DFT results

Compound & Space group & System & Theory & Remark & Result \\
\hline
trigonal Ti₂Co₃Zn & P3̄m1 & using the Mn₂Co₃Zn cell parameters & DFT (r2SCAN) & - & ⟨d_NN⟩ 2.431 Å; average Ti-site bond length (first coordination sphere) 2.624 Å \\
rhombohedral Mo₂TiZr₂N₅ & R3m & - & DFT (PBEsol) & - & density of states within about 0.2 eV of the Fermi energy 0.498 states/eV per atom \\
tetragonal Na₅CuN₂ & I4/mmm & - & DFT (r2SCAN) & - & average volume per atom 23 Å3/atom \\
hexagonal NbIr₃ & P6₃/mmc & - & DFT (PBEsol) & - & ΔE_f -0.6 eV per atom \\
tetragonal Pb₂ZrTiN₄ & P4mm & using the Ba₂ZrTiN₄ cell parameters & DFT (r2SCAN) & - & calculated lowest direct band-gap energy E_dir 0.727 eV \\
monoclinic K₂TaNbO₆ & Cm & - & BEEF-vdW & - & ΔE_f -2.7 eV per atom \\
orthorhombic MnFe₃PdNi₅ & Pmm2 & - & DFT (r2SCAN) & doubtful: it relaxed to a cell whose proportions differ from the given one's by over 8% & average volume per atom 12 Å3/atom \\
U2NiZnSn2 & P-6m2 & - & hybrid DFT (HSE06) & - & density of states within about 0.2 eV of the Fermi energy 0.518 states/eV per atom; DOS spin polarization near E_F 22.92 %; largest atomic spin magnetic moment 2.302 Bohr magnetons \\